At the r2SCAN level, Pt4HfMgSi2 (space group Amm2) shows a first-neighbor distance r(Pt–Si) of 2.42 angstrom, a first-neighbor distance r(Mg–Si) of 2.73 angstrom and a first-neighbor distance r(Hf–Si) of 2.78 angstrom.

At the r2SCAN level, RuMg3Y4 (space group P4/mmm) shows an EFG Vzz (Ru) of 0.70 ×10²¹ V/m², a η of the EFG at Ru of 0.00, a magnitude of CQ(Ru) of 7.73 MHz and a highest NQR transition frequency for Ru of 2.32 MHz.

At the HSE06 level, RbTmBeS3 (space group Cmcm) (remark: 4f levels left out) shows a theoretical minimum direct band gap of 3.69 eV.

According to r²SCAN+rVV10, Eu2H2IBr (space group P4mm) has a ΔE_hull of 5 meV atom⁻¹, an E_coh of 3.53 eV atom⁻¹, a ρ_calc of 6.36 g cm⁻³ and a ΔEf with SOC of -1.455 eV atom⁻¹.

According to r2SCAN, YSc2SnC (space group P4/mmm) has a formation enthalpy of -0.8 eV atom⁻¹.

At the r²SCAN+rVV10 level, NH4PbI3 (space group Pnma) shows a number of electrons in occupied 2p states per N atom of 4.2, a centroid of the occupied N 2p PDOS (E_VBM = 0) of -9.19 eV, a number of electrons in occupied 1s states per H atom of 0.5, a centroid of the occupied H 1s PDOS (E_VBM = 0) of -9.19 eV, a number of electrons in occupied 6s states per Pb atom of 2.0 and a centroid of the occupied Pb 6s PDOS (E_VBM = 0) of -6.84 eV.

According to r2SCAN, AlInTi6 (space group P-6m2) has an unscreened Drude ħω_p of 1.72 eV, a minimum unscreened plasma energy over polarizations of 1.61 eV, a ħω of the lowest plasmon of 15.65 eV, a solar absorptance αs (opaque) of 42 %, a VLT (10 nm film) of 22 % and an energy width ΔE of the hyperbolic window of 0.00 eV.

At the r2SCAN level, BaBe2N2 (space group I4/mcm) shows a bulk modulus K of 105 GPa.

At the r²SCAN+rVV10 level, C18H10Cr2O6 (space group P21/c) shows an average Bader volume per Cr atom of 9.0 Å^3, an average Bader volume per H atom of 5.6 Å^3, an average Bader volume per C atom of 10.4 Å^3 and an average Bader volume per O atom of 19.5 Å^3.

According to r²SCAN+rVV10, Bi5InCd2 (space group Cm) has an average Bader volume per Cd atom of 23.4 Å^3, an average Bader volume per In atom of 26.3 Å^3 and an average Bader volume per Bi atom of 32.7 Å^3.

At the r²SCAN+rVV10 level, CeTl2Sb2Se6 (space group C2/m) shows a formation enthalpy of -0.8 eV atom⁻¹.

At the r2SCAN level, Sr4CaYCu4Ga2O14 (space group C2) shows a N_2p(EF) of O in states/(eV·O atom) of 0.11.

According to r²SCAN+rVV10, IrPbF7 (space group P-1) has an EFG Vzz (Pb) of -24.7 ×10²¹ V/m² and a η of the EFG at Pb of 0.93.

According to r2SCAN, Ga2Rh3Hf (space group P-3m1) has an interband ε2 averaged over 800–2500 nm of 20.

At the r2SCAN level, CsRh2F7 (space group C2/c) shows a theoretical E_gap of 1.3 eV.

According to r2SCAN, AgPt4Ca2Sb3 (space group P-4m2) has an unscreened Drude ħω_p of 4.40 eV, a minimum unscreened plasma energy over polarizations of 3.73 eV, a ħω of the lowest plasmon of 13.21 eV, a plasmonic quality factor −ε1/ε2 at 633 nm of 0.22, a solar absorptance αs (opaque) of 45 % and a VLT (10 nm film) of 39 %.

According to r2SCAN, RbAsP2O8 (space group P-3) has a first-neighbor distance r(P–O) of 1.48 angstrom, a first-neighbor distance r(As–O) of 1.81 angstrom and a first-neighbor distance r(Rb–O) of 2.97 angstrom.

At the r2SCAN level, SnZn4Au4 (space group I4/m) shows an imaginary part of the interband dielectric function at 3 eV of 6.8 and an imaginary part of the interband dielectric function at 5 eV of 4.1.

At the r²SCAN+U shifted to the HSE06 gap level, Fe3CaF9 (space group P21/m) shows a refractive index along the b axis at 589 nm of 1.56, a refractive index (589 nm, 31° from c) of 1.56 and a 589 nm refractive index along an indicatrix axis inclined at 35° to a of 1.62.

According to r²SCAN+rVV10, NpAu2Rb2Te4 (space group C2/m) has a magnetic moment per atom of 0.0 μB per atom.

According to r²SCAN shifted to the HSE06 gap, KCm(NH2)4 (space group C2/c) has a 589 nm refractive index along an indicatrix axis inclined at 45° to a of 1.70, a refractive index (589 nm, 15° from c) of 1.74 and a refractive index along the b axis at 589 nm of 1.74.

At the r2SCAN level, PdRuLa2N (space group P4/mmm) shows an imaginary part of the interband dielectric function at 3 eV of 9.0 and an imaginary part of the interband dielectric function at 5 eV of 7.1.

According to r²SCAN+rVV10, UAgSr2S5 (space group Cmc21) has an average electron effective mass of 10.00 m_e.

At the r²SCAN+rVV10 level, C4H5CdN3O6 (space group P21/c) shows an average net Bader charge per Cd atom of 1.43 e, an average net Bader charge per C atom of 1.45 e, an average net Bader charge per O atom of -1.25 e, an average net Bader charge per N atom of -0.95 e and an average net Bader charge per H atom of 0.63 e.

At the r2SCAN level, ZnNi7Sb2As2 (space group I4/mmm) shows a real part of the dielectric function at 633 nm of -8.3 and an ε2 at 633 nm of 18.

According to r²SCAN+rVV10, C17H18N2OS (space group P-1) has an energy separation between the two highest valence bands of 0.13 eV.

According to r2SCAN, Ra4LiSb3O12 (space group Im-3m) has a formation enthalpy of -2.3 eV atom⁻¹.

At the r2SCAN level, CoNb2P (space group P21/m) shows a bare plasma frequency ωpl of 3.13 eV, a root mean square (RMS) electron velocity on the Fermi surface of 3.21 ×10⁵ m/s, a ρ0 × λ of 17.1 ×10⁻¹⁶ Ω m², a minimum plasma energy ħω_p of 2.56 eV, a highest plasma frequency ωp in any direction of 3.90 eV and a product of resistivity and electron mean free path along the most favourable axis of 11.3 ×10⁻¹⁶ Ω m².

At the r2SCAN level, Zr8Hf (space group P6/mmm) shows an atomic volume of 23 Å³ per atom.

According to HSE06, WCa3O5Cl2 (space group Pnma) has a theoretical E_gap of 5.0 eV.

At the r2SCAN level, Ru6WSc5 (space group Cmmm) shows an average Bader volume per Sc atom of 9.8 Å^3, an average Bader volume per W atom of 15.4 Å^3 and an average Bader volume per Ru atom of 21.2 Å^3.

According to r2SCAN, Ga5AgSe8 (space group C2) has a C44 of 30.4 GPa, a C55 of 14.9 GPa, a C66 of 32.2 GPa, a C15 of 0.6 GPa, a C25 of 0.3 GPa and a C35 of -0.1 GPa.